Relaxed structures from a DFT study of these cases:
- F on N's site with added H near the interface of Al2O3 on GaN(0001)
- F on N's site near the interface of Al2O3 on GaN(0001)

They can include metastable forms and reference structures, such as a clean host or a free molecule. Learned potentials proposed many of the starting structures, and made any amorphous part.

A periodic cell (Al52FGa75H5N74O79, charge +3), relaxed in HSE06:
286
Lattice="11.4785 0 0 -0.4415 11.47 0 -0.3313 -0.3754 23.6772" pbc="T T T"
N 7.859 5.5 0.041
N 0.798 10.092 0.049
N 8.739 2.46 0.119
N 2.525 4.008 0.087
N 10.958 4.787 0.143
N 6.54 0.175 0.24
N 0.338 1.691 0.201
N 4.751 6.27 0.171
N 6.963 8.559 0.155
N 3.905 9.365 0.195
N 1.685 7.064 0.27
N 10.05 7.836 0.291
N 9.16 10.895 0.285
Ga 5.163 1.488 0.672
Ga 2.159 2.196 0.701
Ga 7.355 3.741 0.673
Ga 4.316 4.47 0.743
Ga 2.549 10.632 0.743
Ga 10.473 3.007 0.773
Ga 1.229 5.245 0.809
Ga 9.573 6.009 0.796
Ga 6.558 6.755 0.766
Ga 3.483 7.575 0.821
Ga 0.343 8.361 0.835
Ga 5.671 9.833 0.825
Ga 10.967 11.343 0.799
Ga 8.301 0.733 0.85
Ga 8.686 9.09 0.876
N 5.186 1.445 2.671
N 2.111 2.202 2.679
N 10.499 2.972 2.729
N 7.396 3.732 2.682
N 4.309 4.491 2.715
N 6.533 6.791 2.735
N 2.542 10.627 2.714
N 10.95 11.379 2.746
N 8.287 0.694 2.783
N 1.228 5.266 2.764
N 9.607 6.019 2.753
N 3.437 7.565 2.773
N 0.353 8.333 2.784
N 8.719 9.097 2.806
N 5.649 9.859 2.768
Ga 3.435 0.941 3.334
Ga 5.642 3.216 3.324
Ga 2.555 3.971 3.342
Ga 4.77 6.27 3.339
Ga 6.508 0.19 3.36
Ga 0.352 1.701 3.351
Ga 8.722 2.485 3.365
Ga 10.93 4.75 3.366
Ga 7.838 5.5 3.353
Ga 1.672 7.048 3.387
Ga 10.046 7.806 3.369
Ga 6.955 8.572 3.397
Ga 3.873 9.368 3.356
Ga 0.795 10.124 3.384
Ga 9.175 10.887 3.391
N 6.515 0.185 5.322
N 3.425 0.935 5.309
N 0.344 1.696 5.324
N 8.732 2.467 5.335
N 5.642 3.222 5.301
N 2.548 3.972 5.319
N 10.926 4.746 5.336
N 7.847 5.515 5.32
N 4.769 6.282 5.312
N 10.043 7.808 5.334
N 3.87 9.369 5.326
N 0.781 10.12 5.342
N 1.662 7.043 5.389
N 6.96 8.59 5.356
N 9.177 10.881 5.354
Ga 5.187 1.447 5.94
Ga 7.402 3.736 5.944
Ga 4.321 4.493 5.911
Ga 1.211 5.216 5.912
Ga 6.538 6.796 5.939
Ga 3.472 7.578 5.884
Ga 0.306 8.351 5.917
Ga 11.378 -0.078 5.976
Ga 8.28 0.681 5.957
Ga 2.103 2.19 5.959
Ga 10.497 2.957 5.96
Ga 9.603 6.026 5.953
Ga 8.734 9.096 5.967
Ga 5.64 9.881 5.951
Ga 2.541 10.635 5.957
N -0.085 -0.103 7.949
N 8.278 0.666 7.929
N 5.17 1.448 7.905
N 2.093 2.197 7.941
N 10.511 2.955 7.937
N 7.406 3.741 7.912
N 4.315 4.511 7.877
N 9.606 6.028 7.924
N 6.539 6.816 7.904
N 3.446 7.579 7.896
N 0.323 8.323 7.924
N 8.759 9.086 7.937
N 5.628 9.889 7.92
N 2.522 10.628 7.927
N 1.206 5.236 7.95
Ga 1.666 7.044 8.123
Ga 8.73 2.449 8.522
Ga 5.634 3.223 8.5
Ga 2.58 3.971 8.51
Ga 7.841 5.526 8.543
Ga 4.781 6.289 8.46
Ga 6.97 8.621 8.51
Ga 3.863 9.385 8.506
Ga 6.5 0.211 8.572
Ga 3.424 0.932 8.568
Ga 0.335 1.667 8.594
Ga 10.883 4.744 8.555
Ga 10.052 7.789 8.586
Ga 0.781 10.086 8.588
Ga 9.18 10.879 8.568
N 5.619 3.247 10.447
N 4.779 6.322 10.414
N 3.395 0.919 10.549
N 8.733 2.455 10.467
N 2.608 3.989 10.487
N 7.817 5.53 10.522
N 6.959 8.669 10.458
N 3.83 9.388 10.472
N 9.197 10.883 10.528
N 6.452 0.27 10.558
N 0.328 1.636 10.601
N 10.86 4.752 10.553
N 10.064 7.757 10.561
N 0.795 10.007 10.567
F 1.757 6.973 10.746
Ga 7.392 3.712 11.034
Ga 10.451 2.907 11.143
Ga 4.383 4.553 11.073
Ga 1.163 5.012 11.067
Ga 6.546 6.861 11.079
Ga 3.672 7.648 11.063
Ga 8.721 9.125 11.109
Ga 5.636 9.944 11.101
Ga 8.27 0.685 11.179
Ga 5.103 1.549 11.219
Ga 2.104 2.189 11.159
Ga 2.517 10.62 11.207
Ga -0.102 -0.171 11.278
Ga 9.522 6.022 11.302
Ga 0.099 8.472 11.46
H 8.351 0.638 12.718
O 6.566 7.386 12.843
O 7.332 3.324 12.857
O 4.882 4.854 12.859
O 1.141 5.015 12.873
O 3.728 7.474 12.944
O 9.086 8.918 12.924
O 5.261 9.918 12.903
O 4.618 2.12 13.028
O 1.838 2.442 12.973
O -0.239 10.594 13.037
O 10.421 2.99 13.071
O 9.044 6.117 13.149
O 2.538 10.731 13.085
O 0.289 7.808 13.188
H 3.043 7.976 13.411
Al 5.685 3.39 13.722
Al 8.145 7.639 13.697
Al 0.549 3.526 13.819
Al 8.758 2.884 13.873
Al 5.378 8.358 13.91
Al 0.823 6.324 14.018
Al 4.109 10.84 14.015
Al 4.062 5.739 14.178
Al 10.53 9.184 14.172
Al 3.005 2.383 14.348
Al 1.111 11.103 14.288
O 8.658 1.333 14.752
O 2.43 6.234 14.803
O -0.279 5.161 14.855
O 6.978 8.611 14.874
O 5.573 0.442 14.963
O 4.112 3.94 14.959
Al 9.338 5.716 14.954
O 5.105 6.84 15.05
O 4.221 9.349 15.003
O 3.132 0.71 15.11
O 0.421 0.773 15.107
O 9.664 7.634 15.102
O 6.593 2.986 15.232
O 8.939 4.004 15.162
O 0.683 9.604 15.233
O 9.43 10.261 15.22
O 1.499 3.077 15.291
Al 10.153 0.515 15.382
Al 7.037 1.161 15.584
O 7.526 5.943 15.621
Al 7.971 9.632 15.975
Al 6.52 7.3 16.18
Al 7.453 4.219 16.297
Al 4.54 0.836 16.484
Al 0.703 1.997 16.597
Al 2.383 6.524 16.569
O 7.268 11.091 16.557
Al -0.168 5.097 16.68
Al 4.064 9.151 16.726
O 10.388 1.493 16.805
Al 4.352 4.026 16.756
O 0.683 6.591 16.83
O 9.703 5.817 16.92
O 2.57 8.237 16.86
Al 0.946 9.085 16.908
Al 9.623 7.599 17.083
O 7.965 8.247 17.085
O 6.167 1.428 17.184
O 3.842 2.394 17.183
O 5.934 4.568 17.38
O 3.208 5.244 17.43
O 5.323 8.031 17.363
O 10.728 8.94 17.439
O 0.104 3.576 17.464
O 3.992 10.769 17.45
O 8.521 3.816 17.755
Al 9.573 2.453 18.007
Al 7.161 0.366 18.08
O 1.579 1.387 18.069
O 1.536 9.858 18.468
O 8.523 1.184 18.727
Al 9.057 5.345 18.707
Al 3.291 2.317 18.896
O 9.69 7.185 18.968
Al 5.07 7.686 19.098
Al 10.297 9.371 19.129
Al 1.559 -0.007 19.202
Al 5.888 4.647 19.235
O 2.15 3.671 19.342
O 5.919 10.804 19.252
O -0.613 11.072 19.307
Al 0.331 3.491 19.373
O 10.739 4.973 19.367
Al 2.93 5.321 19.406
O 4.644 6.019 19.432
O 1.671 6.651 19.428
O 3.742 8.834 19.397
O 8.696 10.139 19.369
Al 4.105 10.671 19.382
O 10.585 2.222 19.467
O 3.407 0.619 19.582
O 4.792 3.273 19.631
Al 9.875 0.535 19.694
O 7.544 5.195 19.71
Al 1.937 8.457 19.651
Al -0.204 6.67 19.807
O 6.503 8.115 19.945
Al 7.126 9.703 19.885
O 0.102 8.5 20.064
O 1.596 -0.277 21.132
O 6.735 2.11 21.336
O 0.54 3.65 21.299
O 3.042 5.141 21.308
O 3.973 10.627 21.323
O 9.326 0.648 21.414
O 5.8 4.772 21.509
O 10.762 6.305 21.535
O 2.035 8.654 21.465
O 3.416 2.29 21.569
Al 5.232 2.939 21.551
O 8.974 3.862 21.588
O 7.253 9.765 21.648
Al 3.168 0.467 21.689
Al 7.606 5.131 21.657
O 8.019 6.924 21.73
O 4.826 7.651 21.735
O 10.042 9.272 21.743
Al 0.484 9.606 21.779
Al 8.341 2.145 21.911
Al 2.238 3.642 21.87
Al 10.613 4.516 21.945
Al 6.634 8.077 21.895
Al 4.479 5.901 21.983
Al 3.658 9.009 22.017
Al 9.629 7.529 22.14
Al 8.776 10.489 22.143
H 6.248 -0.232 22.898
H -0.019 1.295 22.859
H 1.352 6.713 22.928
N 3.095 0.515 23.661
N 5.264 2.868 23.657

A periodic cell (Al52FGa75H5N74O79, charge +2, net moment 1 μB), relaxed in HSE06:
286
Lattice="11.4785 0 0 -0.4415 11.47 0 -0.3313 -0.3754 23.6772" pbc="T T T"
N 7.859 5.5 0.039
N 0.798 10.093 0.045
N 8.738 2.46 0.118
N 2.525 4.008 0.084
N 10.957 4.787 0.135
N 6.538 0.175 0.24
N 0.337 1.691 0.198
N 4.751 6.27 0.167
N 6.962 8.559 0.155
N 3.906 9.366 0.193
N 1.684 7.065 0.264
N 10.048 7.837 0.291
N 9.159 10.896 0.284
Ga 5.162 1.489 0.675
Ga 2.158 2.196 0.701
Ga 7.353 3.741 0.674
Ga 4.315 4.471 0.744
Ga 2.548 10.631 0.744
Ga 10.473 3.008 0.771
Ga 1.227 5.245 0.806
Ga 9.573 6.008 0.795
Ga 6.557 6.755 0.769
Ga 3.482 7.575 0.818
Ga 0.343 8.361 0.834
Ga 5.669 9.832 0.829
Ga 10.966 11.342 0.799
Ga 8.299 0.733 0.852
Ga 8.685 9.09 0.878
N 5.181 1.444 2.67
N 2.108 2.199 2.676
N 10.493 2.969 2.725
N 7.39 3.731 2.681
N 4.305 4.491 2.713
N 9.601 6.016 2.749
N 6.526 6.79 2.734
N 2.538 10.624 2.712
N 10.946 11.376 2.744
N 8.281 0.692 2.782
N 1.222 5.262 2.756
N 3.432 7.563 2.765
N 0.347 8.331 2.777
N 8.714 9.094 2.805
N 5.643 9.857 2.768
Ga 3.429 0.937 3.338
Ga 5.636 3.215 3.329
Ga 2.55 3.97 3.345
Ga 4.762 6.271 3.347
Ga 6.502 0.187 3.365
Ga 0.347 1.698 3.352
Ga 8.716 2.483 3.367
Ga 10.926 4.748 3.368
Ga 7.832 5.499 3.356
Ga 1.667 7.045 3.386
Ga 10.043 7.803 3.372
Ga 6.95 8.57 3.402
Ga 3.866 9.362 3.364
Ga 0.791 10.119 3.388
Ga 9.171 10.885 3.394
N 6.505 0.179 5.323
N 3.417 0.929 5.308
N 0.337 1.69 5.319
N 8.721 2.462 5.333
N 5.632 3.22 5.302
N 2.54 3.967 5.314
N 10.915 4.739 5.329
N 7.834 5.513 5.32
N 4.754 6.283 5.313
N 10.035 7.803 5.33
N 3.86 9.358 5.327
N 0.775 10.113 5.339
N 1.651 7.036 5.364
N 6.951 8.586 5.354
N 9.169 10.877 5.351
Ga 5.178 1.443 5.947
Ga 7.392 3.733 5.95
Ga 4.31 4.495 5.919
Ga 1.202 5.218 5.919
Ga 6.522 6.794 5.948
Ga 3.444 7.569 5.909
Ga 0.305 8.338 5.928
Ga 11.373 -0.086 5.979
Ga 8.27 0.674 5.962
Ga 2.095 2.187 5.961
Ga 10.488 2.951 5.96
Ga 9.594 6.021 5.955
Ga 8.726 9.09 5.97
Ga 5.628 9.873 5.96
Ga 2.535 10.626 5.965
N -0.094 -0.11 7.945
N 8.266 0.656 7.928
N 5.16 1.446 7.908
N 2.084 2.187 7.938
N 10.495 2.937 7.93
N 7.393 3.736 7.913
N 4.304 4.516 7.881
N 1.186 5.215 7.916
N 9.591 6.019 7.921
N 6.521 6.815 7.907
N 3.412 7.571 7.902
N 0.306 8.318 7.908
N 8.746 9.082 7.933
N 5.617 9.882 7.921
N 2.518 10.62 7.929
Ga 1.631 7.025 8.233
Ga 8.715 2.439 8.526
Ga 5.618 3.225 8.508
Ga 2.564 3.967 8.504
Ga 4.758 6.301 8.492
Ga 6.96 8.617 8.521
Ga 3.854 9.369 8.536
Ga 6.488 0.203 8.581
Ga 3.414 0.922 8.576
Ga 0.326 1.658 8.598
Ga 10.867 4.727 8.552
Ga 7.823 5.525 8.552
Ga 10.038 7.783 8.585
Ga 0.774 10.076 8.586
Ga 9.173 10.872 8.574
F 1.199 6.825 10.296
N 4.767 6.354 10.434
N 8.709 2.439 10.467
N 5.599 3.255 10.452
N 2.593 3.984 10.479
N 10.811 4.696 10.544
N 7.796 5.528 10.526
N 6.969 8.671 10.464
N 3.87 9.402 10.486
N 9.198 10.88 10.531
N 6.448 0.273 10.561
N 3.384 0.915 10.553
N 0.321 1.623 10.601
N 10.036 7.753 10.556
N 0.796 9.998 10.565
Ga 7.377 3.71 11.033
Ga 1.121 4.996 11.03
Ga 10.43 2.88 11.14
Ga 4.368 4.584 11.068
Ga 6.522 6.873 11.089
Ga 3.522 7.635 11.11
Ga 8.734 9.117 11.111
Ga 5.639 9.936 11.1
Ga 8.261 0.673 11.182
Ga 5.09 1.552 11.218
Ga 2.095 2.188 11.156
Ga 2.531 10.598 11.209
Ga 9.509 6.008 11.287
Ga -0.534 11.277 11.286
Ga 0.179 8.37 11.368
H 8.352 0.634 12.721
O 1.115 5.024 12.843
O 7.335 3.323 12.86
O 4.9 4.859 12.859
O 6.611 7.38 12.86
O 9.104 8.943 12.932
O 5.329 9.93 12.917
O 4.615 2.129 13.032
O 1.836 2.451 12.975
O 3.885 7.498 13.042
O 10.419 2.98 13.074
O -0.22 10.659 13.064
O 2.577 10.755 13.097
O 9.066 6.117 13.151
O 0.275 7.822 13.168
H 3.16 7.954 13.495
Al 5.686 3.397 13.721
Al 8.187 7.649 13.697
Al 0.547 3.538 13.806
Al 8.761 2.884 13.874
Al 5.423 8.353 13.913
Al 0.831 6.339 13.982
Al 4.162 10.822 13.995
Al 10.566 9.212 14.131
Al 4.1 5.785 14.161
Al 3.01 2.409 14.345
Al 1.142 11.136 14.297
O 8.664 1.334 14.759
O -0.265 5.179 14.847
O 2.441 6.247 14.776
O 7.01 8.606 14.888
O 5.569 0.457 14.962
O 4.118 3.947 14.957
Al 9.355 5.715 14.951
O 4.269 9.357 15.015
O 0.44 0.789 15.134
O 3.116 0.755 15.14
O 5.141 6.822 15.11
O 9.679 7.632 15.105
O 6.601 2.993 15.234
O 8.953 4.003 15.166
O 0.716 9.622 15.229
O 9.459 10.267 15.226
O 1.492 3.109 15.29
Al 10.17 0.524 15.38
Al 7.039 1.166 15.581
O 7.559 5.943 15.654
Al 8 9.636 15.974
Al 6.55 7.305 16.198
Al 7.464 4.221 16.299
Al 4.531 0.85 16.475
Al 2.406 6.532 16.543
Al 0.712 2.008 16.594
O 7.271 11.087 16.553
Al 4.361 4.039 16.747
Al -0.137 5.099 16.663
Al 4.092 9.16 16.728
O 10.392 1.503 16.808
O 0.713 6.589 16.836
O 9.736 5.815 16.932
O 2.595 8.244 16.856
Al 0.971 9.095 16.898
Al 9.65 7.6 17.064
O 7.996 8.259 17.098
O 6.17 1.428 17.182
O 3.853 2.411 17.194
O 5.943 4.566 17.387
O 3.218 5.257 17.428
O 5.353 8.055 17.382
O 10.756 8.937 17.436
O 0.111 3.585 17.473
O 3.997 10.78 17.453
O 8.528 3.82 17.761
Al 9.576 2.455 18.009
Al 7.164 0.364 18.072
O 1.583 1.401 18.078
O 1.551 9.864 18.468
O 8.526 1.182 18.726
Al 9.071 5.351 18.703
Al 3.297 2.325 18.899
O 9.709 7.196 18.972
Al 5.078 7.691 19.104
Al 10.302 9.362 19.12
Al 1.563 -0.002 19.2
Al 5.897 4.649 19.234
O 2.156 3.681 19.344
O 5.925 10.805 19.251
O -0.609 11.069 19.299
Al 0.336 3.492 19.372
O 10.739 4.972 19.395
Al 2.934 5.33 19.399
O 4.65 6.024 19.435
O 1.675 6.658 19.438
O 3.749 8.839 19.404
O 8.704 10.138 19.373
Al 4.109 10.677 19.377
O 10.588 2.222 19.47
O 3.413 0.625 19.585
O 4.8 3.276 19.641
Al 9.88 0.532 19.689
O 7.553 5.202 19.71
Al 1.943 8.463 19.651
Al -0.194 6.674 19.813
Al 7.132 9.704 19.883
O 6.511 8.115 19.953
O 0.11 8.51 20.07
O 1.597 -0.273 21.13
O 6.737 2.109 21.337
O 0.545 3.646 21.3
O 3.046 5.144 21.307
O 3.978 10.632 21.323
O 9.33 0.649 21.412
Al 5.235 2.941 21.55
O 5.806 4.776 21.509
O 10.771 6.313 21.542
O 2.041 8.659 21.466
O 3.418 2.293 21.569
O 8.974 3.862 21.587
O 7.255 9.77 21.648
Al 3.171 0.47 21.687
Al 7.61 5.134 21.656
O 8.024 6.927 21.732
O 4.829 7.654 21.735
O 10.042 9.274 21.746
Al 0.486 9.607 21.775
Al 8.344 2.146 21.91
Al 2.242 3.646 21.869
Al 10.616 4.519 21.934
Al 6.638 8.08 21.897
Al 4.483 5.903 21.981
Al 3.663 9.014 22.016
Al 9.632 7.533 22.142
Al 8.778 10.491 22.143
H 6.245 -0.233 22.899
H -0.019 1.295 22.857
H 1.35 6.713 22.923
N 3.094 0.515 23.659
N 5.263 2.869 23.655

A periodic cell (Al52FGa75H5N74O79, charge +1), relaxed in HSE06:
286
Lattice="11.4785 0 0 -0.4415 11.47 0 -0.3313 -0.3754 23.6772" pbc="T T T"
N 7.854 5.496 0.042
N 0.791 10.086 0.046
N 8.734 2.454 0.119
N 2.523 4.003 0.073
N 10.95 4.782 0.123
N 6.534 0.169 0.24
N 0.331 1.683 0.191
N 4.745 6.266 0.172
N 6.957 8.555 0.157
N 3.9 9.362 0.19
N 1.679 7.061 0.259
N 10.04 7.833 0.298
N 9.151 10.89 0.286
Ga 5.156 1.481 0.671
Ga 2.153 2.191 0.691
Ga 7.35 3.737 0.673
Ga 4.309 4.467 0.742
Ga 2.542 10.625 0.742
Ga 10.471 3.003 0.763
Ga 1.221 5.239 0.794
Ga 9.57 6.002 0.794
Ga 6.552 6.75 0.771
Ga 3.476 7.572 0.818
Ga 0.337 8.355 0.835
Ga 5.663 9.826 0.83
Ga 10.961 11.335 0.799
Ga 8.294 0.728 0.853
Ga 8.678 9.085 0.884
N 5.181 1.438 2.665
N 2.107 2.19 2.663
N 10.494 2.961 2.715
N 7.391 3.726 2.676
N 4.307 4.486 2.706
N 1.221 5.255 2.742
N 9.601 6.013 2.745
N 6.526 6.785 2.734
N 2.537 10.615 2.71
N 10.948 11.367 2.743
N 8.282 0.684 2.782
N 3.432 7.558 2.759
N 0.348 8.325 2.773
N 8.715 9.088 2.809
N 5.643 9.849 2.769
Ga 3.428 0.929 3.335
Ga 0.349 1.69 3.348
Ga 5.636 3.21 3.326
Ga 2.551 3.962 3.332
Ga 4.76 6.267 3.348
Ga 6.502 0.18 3.365
Ga 8.718 2.478 3.362
Ga 10.924 4.74 3.359
Ga 7.833 5.495 3.356
Ga 1.667 7.037 3.381
Ga 10.048 7.798 3.379
Ga 6.952 8.564 3.407
Ga 3.864 9.352 3.369
Ga 0.792 10.108 3.396
Ga 9.174 10.878 3.398
N 6.51 0.172 5.32
N 3.421 0.919 5.301
N 0.342 1.679 5.311
N 8.726 2.457 5.322
N 5.638 3.216 5.293
N 2.549 3.954 5.289
N 10.911 4.73 5.311
N 7.84 5.511 5.315
N 4.756 6.281 5.311
N 1.656 7.025 5.343
N 10.052 7.799 5.336
N 3.862 9.345 5.329
N 0.78 10.097 5.346
N 6.963 8.579 5.357
N 9.179 10.869 5.352
Ga 5.181 1.44 5.941
Ga 7.4 3.73 5.944
Ga 4.311 4.49 5.911
Ga 1.207 5.206 5.896
Ga 3.433 7.555 5.928
Ga 11.384 -0.095 5.988
Ga 8.281 0.67 5.955
Ga 2.1 2.181 5.955
Ga 10.495 2.944 5.956
Ga 9.602 6.018 5.955
Ga 6.525 6.787 5.952
Ga 0.328 8.316 5.957
Ga 8.741 9.081 5.979
Ga 5.631 9.862 5.957
Ga 2.54 10.618 5.971
N 1.187 5.164 7.84
N 8.286 0.655 7.912
N 5.168 1.448 7.894
N 2.092 2.177 7.924
N 10.502 2.924 7.92
N 7.408 3.739 7.9
N 4.307 4.513 7.866
N 9.604 6.025 7.918
N 6.529 6.809 7.908
N 3.408 7.555 7.91
N 0.344 8.293 7.935
N 8.769 9.075 7.942
N 5.626 9.871 7.911
N 2.527 10.614 7.929
N -0.075 -0.116 7.952
Ga 1.639 6.953 8.342
Ga 6.505 0.201 8.545
Ga 8.723 2.441 8.526
Ga 5.629 3.234 8.495
Ga 2.567 3.955 8.497
Ga 10.88 4.718 8.528
Ga 4.761 6.295 8.494
Ga 6.976 8.611 8.519
Ga 3.858 9.358 8.532
Ga 3.42 0.922 8.574
Ga 0.342 1.658 8.609
Ga 7.84 5.525 8.555
Ga 10.074 7.782 8.61
Ga 0.79 10.065 8.613
Ga 9.189 10.872 8.576
H 1.434 6.487 9.961
N 5.621 3.283 10.423
N 4.768 6.347 10.435
N 6.491 0.287 10.497
N 3.397 0.942 10.535
N 8.727 2.461 10.463
N 2.601 3.986 10.473
N 10.829 4.724 10.512
N 7.825 5.544 10.525
N 6.988 8.675 10.459
N 3.882 9.441 10.478
N 9.217 10.893 10.531
N 0.34 1.656 10.616
N 10.112 7.767 10.588
N 0.804 10.048 10.587
Ga 1.157 5.113 10.94
Ga 7.387 3.726 11.046
Ga 10.448 2.922 11.141
Ga 4.368 4.569 11.084
Ga 6.552 6.872 11.102
Ga 8.756 9.129 11.12
Ga 5.674 9.981 11.073
Ga 8.281 0.694 11.169
Ga 5.142 1.55 11.163
Ga 2.122 2.221 11.193
Ga 3.754 7.735 11.216
Ga 2.542 10.646 11.225
Ga -0.079 -0.149 11.295
Ga 9.543 6.022 11.3
Ga 0.176 8.484 11.511
F 1.896 7.537 11.589
H 8.33 0.644 12.708
O 1.042 5.103 12.77
O 4.771 1.978 12.928
O 7.313 3.376 12.866
O 4.789 4.802 12.916
O 6.661 7.399 12.861
O 9.091 8.994 12.945
O 5.379 10.022 12.888
O 1.842 2.525 13.014
O 4.056 7.558 12.975
O 10.387 3.028 13.069
O -0.214 10.672 13.076
O 2.579 10.827 13.109
O 9.081 6.141 13.158
O 0.124 7.893 13.304
Al 5.606 3.319 13.749
Al 8.204 7.682 13.709
Al 0.501 3.635 13.781
Al 8.715 2.922 13.892
Al 0.85 6.408 13.947
Al 5.403 8.422 13.87
Al 4.108 6.088 13.953
Al 4.192 10.893 13.953
Al 10.555 9.235 14.173
Al 1.145 11.148 14.341
Al 2.85 2.424 14.501
O 8.648 1.345 14.748
O 2.469 6.216 14.708
O -0.254 5.231 14.825
O 7 8.631 14.888
O 5.521 0.516 15.005
O 4.131 3.61 14.996
Al 9.363 5.742 14.956
O 4.328 9.448 15.005
O 5.125 6.848 15.137
O 9.61 7.651 15.137
O 0.411 0.808 15.152
O 3.031 0.77 15.212
O 6.664 2.997 15.219
O 8.974 4.033 15.183
O 1.369 3.163 15.325
O 0.699 9.65 15.272
O 9.444 10.288 15.256
Al 10.145 0.55 15.379
Al 7.02 1.191 15.594
O 7.561 5.962 15.709
Al 7.974 9.659 15.981
Al 6.531 7.334 16.185
Al 7.462 4.236 16.299
Al 4.494 0.868 16.504
Al 2.481 6.533 16.462
Al 0.649 2.02 16.63
Al -0.089 5.124 16.636
O 7.241 11.11 16.558
Al 4.341 3.976 16.731
Al 4.108 9.192 16.691
O 10.342 1.53 16.818
O 0.778 6.62 16.776
O 2.637 8.245 16.825
Al 0.974 9.023 16.897
O 9.784 5.831 16.956
Al 9.602 7.607 17.069
O 7.967 8.298 17.125
O 6.15 1.46 17.203
O 3.812 2.385 17.29
O 5.919 4.525 17.378
O 3.212 5.231 17.395
O 5.35 8.087 17.388
O 0.098 3.624 17.508
O 10.752 8.898 17.452
O 3.985 10.786 17.474
O 8.513 3.839 17.773
Al 9.531 2.461 18.035
Al 7.129 0.375 18.08
O 1.508 1.402 18.11
O 1.537 9.833 18.472
O 8.495 1.178 18.748
Al 9.069 5.355 18.713
Al 3.312 2.332 18.987
O 9.681 7.192 19.002
Al 5.064 7.692 19.093
Al 10.288 9.347 19.124
Al 1.541 -0.02 19.189
Al 5.888 4.644 19.209
O 5.908 10.801 19.26
O -0.628 11.052 19.304
Al 0.322 3.481 19.377
O 2.15 3.685 19.372
Al 2.918 5.337 19.375
O 4.638 6.018 19.413
O 1.647 6.651 19.434
O 3.734 8.825 19.435
O 8.691 10.132 19.383
Al 4.09 10.662 19.377
O 10.556 2.22 19.481
O 10.709 4.96 19.463
O 3.385 0.606 19.6
Al 9.863 0.52 19.691
O 4.816 3.273 19.679
O 7.534 5.202 19.712
Al 1.928 8.453 19.661
Al -0.216 6.671 19.836
Al 7.117 9.696 19.879
O 6.493 8.108 19.958
O 0.093 8.505 20.09
O 1.578 -0.289 21.134
O 0.534 3.625 21.308
O 3.036 5.154 21.303
O 3.967 10.625 21.329
O 9.322 0.642 21.418
O 6.731 2.097 21.35
O 3.403 2.286 21.549
O 5.798 4.78 21.532
O 2.027 8.645 21.477
Al 5.239 2.944 21.562
O 8.957 3.859 21.59
O 10.771 6.32 21.568
O 7.24 9.765 21.648
Al 3.154 0.458 21.679
Al 7.597 5.133 21.656
O 8.014 6.923 21.736
O 4.821 7.645 21.744
O 10.026 9.269 21.756
Al 0.471 9.596 21.777
Al 8.339 2.14 21.912
Al 2.234 3.649 21.854
Al 10.604 4.517 21.914
Al 6.627 8.074 21.897
Al 4.472 5.9 21.989
Al 3.653 9.005 22.01
Al 8.763 10.484 22.144
Al 9.62 7.532 22.151
H -0.024 1.284 22.85
H 6.241 -0.241 22.898
H 1.345 6.715 22.919
N 3.088 0.509 23.653
N 5.257 2.863 23.653
